Nb3Zn2 in I4/mmm; MACE-MPA-0 (machine-learned potential); B$_{0}$: 128 GPa
Sc$_{3}$AlPb in Pm$\bar{3}$m; PBEsol; B$_{0}$: 50 GPa
TiAlSb in P4/nmm; PBEsol; B$_{0}$: 97 GPa
SnSSe in I2$_{1}$2$_{1}$2$_{1}$; r²SCAN; B$_{0}$: 14 GPa
Mn$_{2}$FeNi$_{9}$ in P$\bar{3}$m1; PBEsol; B$_{0}$: 210 GPa
KPd2P2 in I4/mmm; BEEF-vdW; B$_{0}$: 34 GPa
TaTiMo$_{2}$ in C2/m; EAM (force field); B$_{0}$: 199 GPa
HfTiSe$_{4}$ in P2$_{1}$; PBEsol; B$_{0}$: 54 GPa
Nb$_{2}$Mo$_{2}$CN$_{3}$ in P2/m; SevenNet-0 (machine-learned potential); B$_{0}$: 184 GPa
MgTiAuPd in F$\bar{4}$3m; PBEsol; B$_{0}$: 137 GPa
TiAg2Zn in I4/mmm; PET-OMAD-S (machine-learned potential); B$_{0}$: 119 GPa
RbNaAsH in P3m1; PBEsol; B$_{0}$: 16 GPa
MgYAu$_{2}$Cd$_{2}$ in P$\bar{3}$m1; HSE06; B$_{0}$: 76 GPa
Hf$_{3}$S$_{4}$Te$_{2}$ in P$\bar{3}$m1; rVV10; B$_{0}$: 34 GPa
Sc$_{6}$Si$_{2}$TeSe$_{3}$ in C2; PET-MAD-S 1.6 (machine-learned potential); B$_{0}$: 69 GPa
Ta8Ge3C in P422; MACE-MPA-0 (machine-learned potential); B$_{0}$: 222 GPa
ZrNbN$_{2}$ in P$\bar{6}$; PET-MAD-S 1.6 (machine-learned potential); B$_{0}$: 247 GPa
CsRb$_{2}$BiF$_{6}$ in R3; PBEsol+D3; B$_{0}$: 30 GPa
Sr$_{2}$LaTaO$_{6}$ in C2/m; SevenNet-0 (machine-learned potential); B$_{0}$: 120 GPa
Pd$_{7}$Ir in Fm$\bar{3}$m; PBEsol; B$_{0}$: 227 GPa
BaSrSn$_{2}$Te$_{4}$ in P2/m; PBEsol; B$_{0}$: 39 GPa
K$_{3}$RbCdAs$_{2}$ in R3m; PBEsol; B$_{0}$: 15 GPa
SrLaZn2Sb2 in P-3m1; PBEsol; B$_{0}$: 53 GPa
CaAlYZn in P4mm; PBEsol; B$_{0}$: 50 GPa